transformation of surface-bound Ti(NH₂)Br₄ into surface-bound Ti(HBr)(NH)Br₃ on the nitrogen/titanium-terminated (100) face of TiN by optB88-vdW//rev-vdW-DF2 (remark: the same calculation in rev-vdW-DF2 missed its lab check) → transition-state energy relative to the adsorbed reactant 1.35 eV
gas-phase reaction Al(N(CH3)2)(C2H5)2 → AlH(N(CH3)2)(C2H5) + C2H4 by transition-state theory on ωB97M(2)//PBE0-D3(BJ) with Lindemann falloff (remark: the same calculation in ωB97M-V missed its lab check on main-group rates) → log10 k(T, p) in s⁻¹ for T = 300 °C, p = 100 Pa, bath gas N₂ -2.5